[HSE06 (partly with r2SCAN force constants) + T-matrix] sapphire (Al2O3), In-for-Al substitution (In_Al), q = -2, with off-site relaxation of the indium atom (remark: not checked against measurements; the defect's scattering is probably a little low; a charged defect's resonance can depend on the cell's size): lowest-lying phonon scattering resonance frequency, phase-shift derived, sharp or broad = 3.2 THz
[harmonic transition-state theory on RPBE//rev-vdW-DF2] adsorbed SiHCl3 → adsorbed SiCl3 + adsorbed H on Co/Si-terminated CoSi(100) bearing 1.3 iPr-amd ligands per nm², 1.56 nm² cell, iPr-amd: N,N'-diisopropylacetamidinate (remark: any barrier to entering the layer is left out; may be too fast, as any rise to the separated fragments isn't counted): log10 γ (reaction probability per gas-phase collision with the surface, no blocking by the layer, 300 °C) = -17.4
[r2SCAN on HSE06 geometries] o-HfO2 [Pca2_1], C-La pair (C_O–La_Hf), charge 0, spin 1/2, on the O site with 4 Hf at a mean 2.18 Å, about C1 symmetry, nucleus: Hf with 6 O at 1.99 to 2.30 Å and 1 C at 2.17 Å, 2.17 Å from the atom with the most spin (remark: the electron may be partly the host's own): spin-up minus spin-down electron count in the atom's Voronoi cell = 0.021 electrons
[harmonic transition-state theory on rev-vdW-DF2] HI(a) → H(a) + I(a) on the Mo(110) surface predosed with fluorine to a coverage of 10.7 atoms/nm², cell cross-section 1.12 nm^2 (remark: this method missed its lab check on clean surfaces' barriers; an adsorbed state may be short-lived; the layer has a lower arrangement that the search missed; the layer rearranges into a higher form than its reference, and a lower one may exist; the saddle is mainly another motion than the bond's breaking): log10 of the forward rate coefficient in s⁻¹ at 200 °C = 13.0, log10 of the forward rate coefficient in s⁻¹ at 300 °C = 13.1, log10 of the forward rate coefficient in s⁻¹ at 400 °C = 13.1
[r2SCAN molecular dynamics] GaAs [F-43m], knocked-on arsenic atom, 4-fold coordinated by Ga, 144 atoms in the cell, 0 K, knock-on direction ≈3° from [110] and 33° from an outward bond vector, As atom 4.0 Å ahead and 0.2 Å off that line: maximum excursion d_max of the primary knock-on atom (PKA) following a recoil of 18.8 eV = 4.85 Å
[r2SCAN+rVV10 with HSE06 band edges] MgZnSe2 [P-4m2], interstitial P atom (P_i), ordered alloy, at the chemical-potential limit that minimizes the defect formation energy, μ_P = 0 eV referenced to the element (remark: a lower state may be missing; not checked against measurements): formation energy E_f of the defect with charge +2 for a Fermi level at the top of the valence band = 1.14 eV, formation energy E_f of the defect with charge +1 for a Fermi level at the top of the valence band = 1.41 eV, formation energy E_f of the defect with charge 0 for a Fermi level at the top of the valence band = 2.81 eV, formation energy E_f of the defect with charge -1 for a Fermi level at the top of the valence band = 4.53 eV, formation energy with the Fermi level at midgap = 2.81 eV
[LAK ΔSCF on r2SCAN geometries] non-crystalline In–Ga–Zn oxide with [In]:[Ga]:[Zn] = 10:1:1, O atom (neighbours Zn at 2.12 Å (which has 4 O), In at 2.15 Å (5 O), In at 2.15 Å (6 O), In at 2.18 Å (5 O)), sample 7, generated by quenching, no defect introduced (remark: not checked against measurements; a learned potential made the glass): O 1s core-level shift (CLS) from the mean O binding energy in the pristine film = 0.31 eV
[G0W0@ωB97X-D3(BJ)//ωB97X-D3(BJ)] gaseous TaPhF4, name: tetrafluoro(phenyl)tantalum (remark: not checked against measurements): ionization energy of occupied level 25, counted from the highest, degenerate levels grouped = 36.7 eV
[r2SCAN with semicore states] amorphous gallium-zinc oxide (1:5 Ga:Zn), O atom (bonded to 4 Zn at 1.87 to 2.02 Å) (the higher in coupling of 2 such), sample 6, generated by quenching, no defect introduced (remark: such values missed their lab check; a learned potential made the glass): ¹⁷O QCC (C_Q) = 2.47 MHz
[PW6B95-D3(BJ)//ωB97X-D3(BJ)] the gas-phase oxidative addition Rh(hfac)(CO) + HCl → RhH(hfac)Cl(CO), hfac: hexafluoroacetylacetonate (remark: the same calculation in ωB97M-V missed its lab check on activation energies): ΔHTS (298 K, singlet, step 2 of 2, vs. separated reactants) = -71.2 kJ/mol
[optB88-vdW//rev-vdW-DF2] decomposition of SiBr2I* to SiBr2* and I* on the Sc/Si-terminated (010) surface of ScSi indexed with c < a < b (remark: not checked against measurements): reaction energy for separately adsorbed reactants and products = -1.35 eV
[binary-encounter-Bethe (BEB) theory on G0W0 levels//ωB97X-D3(BJ)] gaseous C6H6, name: benzene (remark: not checked against measurements): electron-impact TICS at 10 eV = 0.215 Å², electron-impact TICS at 12 eV = 0.882 Å², electron-impact TICS at 15 eV = 2.37 Å², electron-impact TICS at 20 eV = 5.40 Å², electron-impact TICS at 30 eV = 9.93 Å², electron-impact TICS at 50 eV = 13.5 Å²